| crystal | space group | case | functional | remark | energy of formation [eV/atom] |
|---|---|---|---|---|---|
| NbBr4 | C2/m | - | r2SCAN+rVV10 | doubtful: it includes the strain energy of another functional's geometry | -1.3 |
| VNbC2 | #227 | - | WC | doubtful: it includes the strain energy of another functional's geometry | -0.5 |
| CrFeZnAl | P4mm | - | SevenNet-0 (machine-learned potential) | - | -0.1 |
| Mg6BSi2 | #189 | - | PBE | - | 0.0 |
| HfSnSe4 | #164 | - | PBE+D3(BJ) | - | -0.8 |
| Pb6SiO8 | #186 | - | MACE-MPA-0 (machine-learned potential) | - | -1.6 |
| Cd2SeTe | #166 | - | LDA | doubtful: it includes the strain energy of another functional's geometry | -0.3 |
| Cd2SnGeS4 | - | freestanding sheet | LDA | - | -0.4 |
| KYTi2O6 | Amm2 | - | MACE-MPA-0+D3(BJ) (machine-learned potential) | - | -3.2 |
| TaWMo2N4 | #156 | - | PET-OMat-S (machine-learned potential) | - | -0.6 |
| In2GaAlO6 | #146 | - | PBE | - | -1.9 |
| Al4O5 | Cmcm | - | r2SCAN | - | -2.8 |
| HfVMoSi6 | #3 | - | PBE | - | -0.4 |
| SbB3N4 | #187 | - | LDA | doubtful: it includes the strain energy of another functional's geometry | 0.9 |
| TlCuZrN2 | #115 | - | BLYP | - | -0.5 |
| In3ScO6 | #148 | R-3 chemical order, 50% hetero-pairs | PBE | - | -2.0 |
| ZnCdNi4O8 | #216 | - | LDA | - | -1.2 |
| TiCr2Sn6 | C222 | - | SevenNet-l3i5 (machine-learned potential) | - | 0.2 |
| InScAl2O6 | Imm2 | - | SevenNet-l3i5 (machine-learned potential) | - | -2.7 |
| Al2AsP | #160 | - | PBE+D3(BJ) | - | -0.5 |
| CrFeNiCu | P4mm | - | MACE-MPA-0 (machine-learned potential) | - | 0.2 |
| Pb2ScNbO6 | #25 | - | r2SCAN | - | -2.6 |
| WMoSi4 | #3 | - | PBEsol | - | -0.5 |
| BaSrZr2O6 | Pmm2 | - | PW91 | doubtful: it includes the strain energy of another functional's geometry | -3.3 |